According to r²SCAN + one-dimensional multiphonon theory with HSE06 coupling, B on Si's site in Si2N2O (Cmc21) (net spin 1 μB at charge 0 and 0 μB at charge -1) (remark: from an extrapolated curve; near or past the s-wave limit, so it only shows fast capture; depends on where the coupling is taken; such values missed their lab check badly, and real capture can be far faster) has a direct multiphonon capture cross-section at 300 K (hole capture at charge -1) of 4.4e-12 cm².
According to r²SCAN + one-dimensional multiphonon theory with HSE06 coupling, substitutional N on the O site in anatase (TiO2) (spin magnetic moments of 0 and 1 μB in charge states +1 and 0, respectively, metastable in charge state +1) (remark: one charge is never the lowest (negative U); a lower electronic state was found; the host also self-traps holes; such values missed their lab check badly, and real capture can be far faster) has a direct multiphonon capture cross-section at 300 K (hole capture at charge 0) of 2.4e-17 cm².